{"formula": "ordered Mg₀.₅Zn₀.₅Se₀.₅S₀.₅", "sg": "Pna2₁", "xc": "HSE06 hybrid DFT", "computed direct band gap [eV]": 3.52, "computed Eg^SOC [eV]": 3.45}
{"formula": "TlCuZrSe₃", "sg": "Cmcm", "xc": "HSE06 hybrid DFT", "computed direct band gap [eV]": 1.09}
{"formula": "Cs2GaF5", "sg": "Pnma", "xc": "HSE06 hybrid DFT", "computed direct band gap [eV]": 8.19}
{"formula": "monazite-type LaAsO4", "sg": "P21/c", "xc": "HSE06 hybrid DFT", "computed direct band gap [eV]": 6.47}
{"formula": "half-Heusler LiMgSb", "sg": "F4̄3m", "xc": "HSE06 hybrid DFT", "computed direct band gap [eV]": 2.51, "computed Eg^SOC [eV]": 1.44}
{"formula": "La₃NbO₇", "sg": "Cmcm", "expt.": "La3NbO7 (phase not stated): band gap = 3.9 eV (powder)", "xc": "HSE06 hybrid DFT", "computed direct band gap [eV]": 4.47, "computed Eg^SOC [eV]": 4.34}
{"formula": "AgAu(CN)₄", "sg": "P2/c", "xc": "HSE06 hybrid DFT", "computed direct band gap [eV]": 4.21}
{"formula": "KCu₂VSe₄", "sg": "Ama2", "xc": "r2SCANh", "computed direct band gap [eV]": 1.72, "density [g/cm^3]": 4.45, "ΔE vs. competing phases [meV atom⁻¹]": -3}
{"formula": "pyrite-type PtP2", "sg": "Pa-3", "xc": "HSE06 hybrid DFT", "computed direct band gap [eV]": 2.15}
{"formula": "olivine-type NaTbGeO₄", "xc": "HSE06 hybrid DFT", "remark": "4f levels left out", "computed direct band gap [eV]": 5.61}
{"formula": "YAgS₂", "sg": "R3m", "xc": "HSE06 hybrid DFT", "computed direct band gap [eV]": 3.32, "computed Eg^SOC [eV]": 2.68, "density [g/cm^3]": 4.54, "ΔE vs. competing phases [meV atom⁻¹]": 25}
{"formula": "zinc-blende AlAs", "sg": "F-43m", "expt.": "smallest direct gap = 3.13 eV (Γ point), band gap = 2.16 eV (approximate)", "xc": "HSE06 hybrid DFT", "computed direct band gap [eV]": 2.88, "computed Eg^SOC [eV]": 1.99}